Q: What does r2SCAN+rVV10 give for a top Si atom (originally bonded to 4 O) carrying 3 Me2amd (the surface has 3 H on its O atoms; Me2amd = N,N'-dimethylacetamidinate) on a-SiO₂ with free OH at 1.4 per nm² (in-plane supercell area: 1.45 nm2) (remark: a state may be metastable; another Si also takes a fifth neighbour, which the equation doesn't show; one patch of a glass that a learned potential made; the site is in a strained three-membered ring; the surface is metastable, as it has a lower form)?
A: The outward relaxation of the Si atom is 2.39 Å and the no. of Si-surface bonds left is 1.